transition-state theory on HSE06-D3(BJ)//r2SCAN+rVV10 gives the reaction [CHO2]* + MoO2Cl2 → Cl* + [CHO2]MoO2Cl at a full inhibitor layer of HCOOH (bound by HCOOH + OH* → CHO2* + H2O; 4.1 per nm²) on a-SiO2 (4.1 OH/nm²) (1.45 nm² supercell, gas pressure 10 Pa) (remark: not checked against measurements; an unconfirmed saddle; one patch of a glass that a learned potential made; the slab has a lower form; with estimated vibrations) an activation energy for reaction out of the adsorbed state from the Arrhenius equation at 400 °C of 2.00 eV, a log10(k/s⁻¹) from the adsorbed state at 400 °C of -2.6, a log10(k_rev/s⁻¹) at 400 °C of 3.4 and a log10 of the fraction of impinging molecules that react at 400 °C of -12.7.
transition-state theory on optB88-vdW//r2SCAN+rVV10 predicts that the reaction Ru(dmbd)(CO)3 → Ru(dmbd)(CO)2* + CO* (Ru(dmbd)(CO)3 = tricarbonyl(2,3-dimethylbutadiene)ruthenium) at a full inhibitor layer of butylphosphonic acid (bound by BuPO3H2 → PC4H10O3* + ½ H2; 5.7 per nm²) on clean Ru(0001) (1.57 nm² supercell, gas pressure 10 Pa) (remark: not checked against measurements; a surface atom is drawn up, over an unknown barrier; from a constrained structure, not a true saddle; includes a rearrangement of the surface; other bonds change too; the reference layer relaxed to a lower form; the top may be a constrained point on the way into the layer; with estimated vibrations) has an activation energy for reaction out of the adsorbed state from the Arrhenius equation at 250 °C of 5.69 eV, a log10(k/s⁻¹) from the adsorbed state at 250 °C of -43.1 and a log10 of the fraction of impinging molecules that react at 250 °C of -55.0.